Calculated properties

Calculations on the aqueous conversion of [Ru(C2H5O7P2)(H2O)4] (octahedral, doublet, ligand bound by 2 phosphoryl O, protonated at alcohol O and phosphoryl O) to [Ru(C2H5O7P2)(H2O)4] (octahedral, doublet, ligand bound by 1 alcohol O and 1 phosphoryl O, protonated at phosphoryl O ×2) (ligand, in any protonation state: 1-hydroxyethane-1,1-diphosphonate) with ωB97M-V/SMD//B3LYP-D4 with no outer waters (remark: not checked against measurements) yield a standard Gibbs energy change (ΔG°, 25 °C) of 2.6 kJ mol⁻¹.
With PBE0-D3(BJ)/SMD//B3LYP-D4 with no outer waters, we obtain for the aqueous conversion of [Sn(HO2)(OH)4(H2O)]⁻ (octahedral, singlet, ligand bound by 1 O, protonated at O) to [Sn(HO2)(OH)4]⁻ (trigonal bipyramidal, singlet, ligand bound by 1 O, protonated at O) (balanced by liquid water; ligand, in any protonation state: peroxide) (remark: not checked against measurements) a standard Gibbs energy change (ΔG°, 25 °C) of -5.5 kJ mol⁻¹.
With LC-ωPBE-D3(BJ)/SMD//B3LYP-D4 with no outer waters, we obtain for the aqueous conversion of [Zn(NO3)(OH)(H2O)3] (distorted octahedral, singlet, ligand bound by 2 O) to [Zn(NO3)(OH)(H2O)4] (octahedral, singlet, ligand bound by 1 O) (balanced by liquid water; ligand, in any protonation state: nitrate) (remark: not checked against measurements) a standard Gibbs energy change (ΔG°, 25 °C) of 13.4 kJ mol⁻¹.
With PBE0-D3(BJ)/SMD//B3LYP-D4 with no outer waters, we obtain for the aqueous conversion of [Ce(C6H5O7)(H2O)6] (capped square antiprismatic, doublet, ligand bound by 1 alcohol OH and 2 carboxyl O, protonated at coordinated alcohol O) to [Ce(C6H5O7)(H2O)5] (dodecahedral, doublet, ligand bound by 1 alcohol OH and 2 carboxyl O, protonated at coordinated alcohol O) (balanced by liquid water; ligand, in any protonation state: citrate) (remark: not checked against measurements) a standard Gibbs energy change (ΔG°, 25 °C) of -7.8 kJ mol⁻¹.